Simulation summary

formula; space group; case; functional; remark; result
SbNbSe4; C2/m; -; DFT (LDA); -; electronic density of states near the Fermi level (within about 0.4 eV) 0.315 states/eV per atom
Al2B2P3Sb(11-20) slab; R3m, no. 160; d_slab = 7.3 Å; DFT-r2SCAN; -; "⟨d_NN⟩ 2.114 Å; slab thickness between the outermost nuclei 6.291 Å; minimum nearest-neighbour distance 1.883 Å"
Pb4SnS4Se; C2, no. 5; Sb_Sn defect, 1 of 5 replaced; DFT-r2SCAN; doubtful: the cells may differ in a second way, such as a distortion that only some of them made, so their differences needn't come from the stated change; calculated maximum bandgap in the neighbourhood of the Fermi energy 0.571 eV
Y3Si2; P4/mbm, no. 127; -; DFT-HSE06; -; compression modulus 80 GPa
PtSeTe; P3m1, no. 156; Va_Te^{0} defect (site 1 of 5), 45-atom simulation cell; optPBE-vdW; -; electronic density of states near the Fermi level (within about 0.4 eV) 0.371 states/eV per atom
Nb2Co2GaSb(110) slab; I-42d, no. 122; d_slab = 4.1 Å; r2SCAN+rVV10; -; surface energy per unit area 2.4 J m⁻²
Fe5BrO8; Pm, no. 6; two dopants in close proximity; DFT-r2SCAN; -; minimum Br–Br separation 2.960 Å
Co7Ni2; P-31m, no. 162; -; EAM (force field); without LO-TO splitting; highest-frequency Γ mode without LO–TO splitting 292 1/cm
GeO; Pmn21; -; r2SCAN+rVV10; -; average volume per atom 15 Å3/atom
B2PSb(11-20) slab; R3m, no. 160; d_slab = 8.6 Å; rev-vdW-DF2; doubtful: it includes the strain energy of another functional's geometry; surface energy per unit area 1.2 J m⁻²
ScAu2AgGa2; P-3m1; -; PET-OMAD-S (machine-learned potential); -; "elastic stiffness constant C44 21.17 GPa; Poisson's ratio (Hill) 0.365; longitudinal acoustic velocity (polycrystalline average) 3.651 km/s; aggregate shear-wave velocity V_S 1.681 km/s; Debye temperature Θ_D from the average sound velocity 218.9 K"
Sr2Pd4CuGa3; P-4m2, no. 115; -; LAK; -; electronic density of states near the Fermi level (within about 0.4 eV) 0.450 states/eV per atom